DFT results

MoO2Br2 + AlH(CH3)2 → MoH(O)2Br + Al(CH3)2Br (gas-phase ligand exchange)
functional: CCSD(T)//ωB97X-D3(BJ)
remark: not checked against measurements
reaction enthalpy at 298 K: -35.4 kJ/mol

the gas-phase protolysis Zn(CH3)2 + HCl → Zn(CH3)Cl + CH4
functional: PW6B95-D3(BJ)//ωB97X-D3(BJ)
reaction enthalpy at 298 K: -162.3 kJ/mol

the gas-phase reaction SiEt4 + H2O → SiEt3(OH) + C2H6
functional: r²SCAN-D4//PBE0-D3(BJ)
reaction enthalpy at 298 K: -107.0 kJ/mol

gas-phase reaction Ir(acac)3 + NH3 → Ir(NH2)(acac)2 + Hacac, acac: acetylacetonato
functional: ωB97M(2)//PBE0-D3(BJ)
remark: not checked against measurements
reaction enthalpy at 298 K: 145.6 kJ/mol

gas-phase reaction Ta(NEtMe)5 + H2S → Ta(NEtMe)4(SH) + HNEtMe
functional: ωB97M-V//PBE0-D3(BJ)
remark: not checked against measurements
reaction enthalpy at 298 K: -33.5 kJ/mol
Gibbs energy of reaction at 298 K and 1 bar: -47 kJ/mol
Gibbs energy of reaction at 500 K and 1 bar: -56 kJ/mol
Gibbs energy of reaction at 700 K and 1 bar: -64 kJ/mol

gas-phase reaction Ir(thd)(C2H4)2 + NH3 → Ir(NH2)(C2H4)2 + Hthd, thd: 2,2,6,6-tetramethyl-3,5-heptanedionato
functional: ωB97M(2)//PBE0-D3(BJ)
remark: not checked against measurements
reaction enthalpy at 298 K: 182.8 kJ/mol

gas-phase reaction Al(N(CH3)2)2(CH3) → AlH(N(CH3)2)(CH3) + CH3NCH2
functional: optB88-vdW//PBE0-D3(BJ)
remark: the same calculation in ωB97M-V missed its lab check
reaction enthalpy at 298 K: 154.9 kJ/mol

gas-phase reaction Hf(OEt)4 + H2O → Hf(OH)(OEt)3 + EtOH
functional: PBE0-D3(BJ)
remark: not checked against measurements
reaction enthalpy at 298 K: 10.1 kJ/mol
reaction entropy at 298 K and 1 bar: 13 J/(mol K)

the gas-phase reaction ZrF4 + NH3 → ZrF3(NH2) + HF
functional: CCSD(T)//PBE0-D3(BJ)
remark: not checked against measurements
reaction enthalpy at 298 K: 106.1 kJ/mol

the gas-phase reaction SiH2Cl2 + NH3 → SiH2Cl(NH2) + HCl
functional: CCSD(T)//PBE0-D3(BJ)
reaction enthalpy at 298 K: 25.7 kJ/mol

gas-phase reaction SiMe(NMe2)3 + HF → SiF(NMe2)3 + CH4
functional: CCSD(T)//PBE0-D3(BJ)
reaction enthalpy at 298 K: -166.1 kJ/mol

gas-phase reaction Al(EtCp)Cl2 → Al(EtCp)Cl + Cl
functional: ωB97M-V//PBE0-D3(BJ)
remark: not checked against measurements
reaction enthalpy at 298 K: 482.4 kJ/mol